Calculated properties

monoclinic HfO2(010) between W(110) electrodes with 5.6 more O per nm², W atom (bonded to 1 C at 2.03 Å, 1 O at 2.55 Å and 9 W at 2.65 to 3.19 Å; bonded to the added C; in the electrode's outer plane) at C on O's site (1.5 Å outside the electrode's outer plane) in a stack
functional: DFT-r2SCAN
remark: one small model of the interface
Bader charge of W (ground state): 0.49 e

O-covered W(110) (0.50 ML, threefold sites, 2×1), surface W atom (bonded to O and 10 W, and to Cl and Mo of the adsorbate; 1.0 Å below the adsorbate-free surface's top heavy atom) beside reacted MoO2Cl2 (split into ClMoO2 (on W) and Cl (on W)), coverage 0.88 per nm²
functional: r2SCAN on r2SCAN+rVV10 geometries
remark: other products may be lower
Bader charge of W (ground state): 0.55 e
Bader charge of W (with the core hole, counting its charge): -0.02 e